compound, case, theory, result
reaction Ru(CH2CHCHCH)(PhEt)* → Ru(PhEt)* + CH2CHCHCH* on Ru(0001), PhEt: ethylbenzene, RPBE//rev-vdW-DF2, activation energy from the adsorbed reactant 0.12 eV
Al(CH3)F2* → Al(CH3)F* + F* on Mo(110), -, RPBE//rev-vdW-DF2, activation energy from the adsorbed reactant 0.60 eV; ETS − E(gas-phase reactant) -0.48 eV